Computed values

crystal; space group; functional; highest linear electro-optical (Pockels) coefficient [pm/V]; maximum n³r [pm/V]; maximum electro-optic figure of merit n³r/ε (ε along the field) [pm/V]
Sr2Al2O5; No. 46; DFT-r2SCAN; 1.03; 6.04; 0.49
BiScO3 (bismuth scandate); No. 160; DFT-r2SCAN; 7.68; 78.0; 6.66